First-principles data

Sn₂S₂SeTe in No. 8, 2D sheet, N = 2 layers | rVV10 | average nearest-neighbour interatomic distance 2.714 Å | thickness d from the bottommost to the topmost atom 9.691 Å | average interlayer spacing 6.248 Å
WSe₂, 2D sheet | HSE06@PBE | computed band-gap energy 2.18 eV
TiVW2O10 in Pmm2 | GGA-PBE | cell volume per atom 12.3 Å³ per atom
CaWO4 in I41/a, (001) surface, 11.5 Å film | GGA-PBEsol | electron affinity 3.62 eV
Pb₄S₂SeTe in No. 10, neutral antisite lead on the sulfur sublattice (Pb_S) (site 1 of 2), calculated in a cell of 32 atoms | r2SCAN meta-GGA | cell spin magnetic moment 2 Bohr magnetons | max. atomic spin moment ms 0.412 Bohr magnetons
GaAlAs2 in P3m1, neutral Al vacancy (site 1 of 4), 48-atom cell | r2SCAN meta-GGA (remark: doubtful: the moment doesn't fit the electron count, so bands are partly filled on this k-mesh) | computed largest gap near EF 0.537 eV | computed gap between the highest occupied and lowest unoccupied levels 0.000 eV
(111)-oriented L12 Mg₃Sn surface, 12.8-Å-thick slab | GGA-PBEsol | surface energy γ 0.61 J/m²
Sn3SSe5, neutral Se vacancy (site 1 of 5) in a sheet, 27-atom cell | HSEsol (remark: doubtful) | electron affinity 4.90 eV
Ti₂Ga in No. 194, substitutional germanium impurity at the gallium site (Ge_Ga), 1 out of 12 | r2SCAN meta-GGA | a-axis lattice constant 4.500 Å | unit cell dimension c 5.447 Å | mean dopant–neighbour distance over the 11 closest atoms 2.795 Å | ΔV_atom/V_atom -0.220 %
(100)-oriented beta-Sn surface, 17.5-Å-thick slab | DFT-LDA | N(E) within ~0.2 eV of EF 0.531 states/eV per atom
TaWMoS₆ in No. 8, 2D sheet, 1-layer-thick film | r2SCAN+D3(BJ) | formation enthalpy -1.02 eV per atom
HfTe₅, substitutional sulfur impurity at the tellurium site (S_Te) (next to 2 Hf and 1 Te) in a sheet, 3.33% S substitution | HSE06 hybrid DFT (remark: doubtful: the k-points may have missed a band edge, or a crossing of bands) | ionization potential 4.50 eV
(101̄0)-oriented Ca₂PbF₆ surface in No. 164, 10.4-Å-thick slab | RPBE (remark: doubtful: it includes the strain energy of another functional's geometry) | surface energy γ 0.57 J/m²
(010)-oriented CoCuGaAs surface in No. 31, 11.5-Å-thick slab | GGA-PBEsol | N(E) within ~0.2 eV of EF 0.619 states/eV per atom
(112̄0)-oriented PbSnSeTe surface in No. 160, 8.8-Å-thick slab | GGA-PBEsol | average nearest-neighbour interatomic distance 2.842 Å | slab thickness d between the centres of the outermost atoms 6.769 Å | shortest nearest-neighbor distance 2.755 Å
Hf₂CSi in No. 31 | GGA-PBEsol | formation enthalpy -0.53 eV per atom
(010)-oriented TiVSi₄ surface in No. 11, 5.3-Å-thick slab | GGA-PBEsol | computed band-gap energy 0.00 eV
CuAu-ordered In₀.₅Ga₀.₅Sb | r2SCAN+rVV10 | formation energy referenced to the F4̄3m phases of InSb and GaSb 18.30 meV/atom
InGaAlAs₃ in No. 186 | r2SCAN meta-GGA | cell volume per atom 24.6 Å³ per atom
MgLa₂Ni₂ in No. 127 | r2SCAN+rVV10 | N(E) within ~0.4 eV of EF 0.691 states/eV per atom
(112̄0)-oriented ordered Sn₀.₂₅Si₀.₇₅ surface in No. 160, film thickness: 8.1 Å, termination: H | r2SCAN meta-GGA | ionization potential 4.83 eV
Ti4N4SO in Cm | GGA-PBE (remark: doubtful) | reciprocal of the direction-averaged inverse hole effective mass 3.466 m₀
In₂GaAsP₂ in No. 9 | r2SCAN+rVV10 | formation energy referenced to the Cc phases of Ga₃AsP₂ and In₃AsP₂ 11.48 meV/atom
Ba2N in R-3m, (11-20) surface, 5.9 Å film | r2SCAN meta-GGA | average nearest-neighbour interatomic distance 2.480 Å | slab thickness d between the centres of the outermost atoms 4.226 Å | shortest nearest-neighbor distance 2.399 Å
ZrAl₃ in No. 12, substitutional tungsten impurity at the zirconium site (W_Zr), 1 out of 8 | r2SCAN meta-GGA | substitutional energy 2.16 eV
(101̄0)-oriented HfRhGa surface in No. 189, 18.8-Å-thick slab | PET-OMAD-S (machine-learned potential) | surface energy γ 1.99 J/m²
Li₂AuGa in No. 216, substitutional cadmium impurity at the gallium site (Cd_Ga), 1 out of 8 | GGA-PBEsol | N(E) within ~0.4 eV of EF 0.296 states/eV per atom
Si in No. 12, neutral lattice vacancy (V_Si) (site 4 of 4), 48 atoms per supercell, pure elements as reference | SCC-DFTB (tight binding) (remark: doubtful) | formation energy 3.71 eV
Na₂BiNbO₆ in No. 146, neutral sodium vacancy (V_Na) (site 1 of 2), calculated in a cell of 30 atoms | GGA-PBEsol (remark: doubtful: the moment doesn't fit the electron count, so bands are partly filled on this k-mesh) | cell spin magnetic moment 0.675 Bohr magnetons | max. atomic spin moment ms 0.070 Bohr magnetons
ordered Bi₂Se₁.₅Te₁.₅ in No. 10, 2D sheet, 1-layer-thick film | PBE+D3(BJ) | average nearest-neighbour interatomic distance 2.955 Å | thickness d from the bottommost to the topmost atom 7.434 Å | a-axis lattice constant 4.232 Å | b-axis length 7.330 Å
MnFePtNi in No. 99 | DFT-LDA | N(E) within ~0.4 eV of EF 1.014 states/eV per atom | max. atomic spin moment ms 2.825 Bohr magnetons
Si4GeC3 in P-43m, P substituting for Si, 12.5% P | GGA-PBEsol | a-axis lattice constant 4.648 Å | mean dopant–neighbour distance over the 4 closest atoms 1.988 Å | ΔV_atom/V_atom -1.047 %